At the r²SCAN+rVV10 level, C13H10N2O8 in P-1 shows a m_e* of 7.10 m0.
At the r²SCAN+rVV10 level, S2SnSr in Cm shows a m_e* of 0.20 m0.
At the r2SCAN level, AgNbO6W in P-31c shows a m_e* of 2.20 m0.
According to r2SCAN, Li4Pa3S8 in C2 has a m_e* of 36.00 m0.
According to r2SCAN, FH3O4PRb in Pna21 has a m_e* of 0.53 m0.
According to r²SCAN+rVV10, AgCl4F in C2/c has a m_e* of 1.40 m0.
At the r2SCAN level, scheelite-type BiF4Li shows a m_e* of 1.70 m0.
According to r2SCAN, Hf2N2Se in P63/mmc has a m_e* of 0.44 m0.
At the r2SCAN level, O8Rb4TlY3 in R-3m shows a m_e* of 0.40 m0.
At the r²SCAN+rVV10 level, C8H10N14O4 in P-1 shows a m_e* of 3.90 m0.
At the r²SCAN+rVV10 level, C40H16Br2N8O2 in C2 shows a m_e* of 3.60 m0.
According to r²SCAN+rVV10, C13H18BrNO2S in P-1 has a m_e* of 5.90 m0.